Computed values

Crystal & Symmetry & Theory & Remark & Formation energy [eV per atom] & measured \\
\hline
BaMg6Cu2Au2 & Amm2 & TM & doubtful: it includes the strain energy of another functional's geometry & -0.2 & - \\
B2GeMgO6 & R-3, rhombohedral & HSE06 & - & -2.4 & - \\
Hf3Sn & Pm-3m & OFR2 & - & -0.3 & - \\
Hf4Mo & C2/m, monoclinic & PET-OMAD-S (machine-learned potential) & - & 0.0 & - \\
HgIr7 & Fm-3m, cubic & PET-OMAD-S (machine-learned potential) & - & 0.2 & - \\
Na4ZnBi2 & R-3m & PET-MAD-S 1.6+D3(BJ) (machine-learned potential) & - & -0.4 & - \\
Mo4Ta2Ti & C2/m, monoclinic & WC & doubtful: it includes the strain energy of another functional's geometry & -0.1 & - \\
Al2Ga3N3Sb2 & Cm, monoclinic & r2SCAN & - & -0.4 & - \\
AgBa2Fe2N3 & Cc, monoclinic & SCAN+rVV10 & doubtful: it includes the strain energy of another functional's geometry & -0.6 & - \\
niobium trialuminide (NbAl3) & Pmm2, orthorhombic & WC & - & -0.2 & NbAl3 (I4/mmm): formation enthalpy -28.4 kcal/mol (298 K) \\
GaGeSbSe & P3m1, trigonal & RPA@r2SCAN & - & -0.3 & - \\
AsHgP & C2, monoclinic & BEEF-vdW & doubtful: it includes the strain energy of another functional's geometry & 0.2 & - \\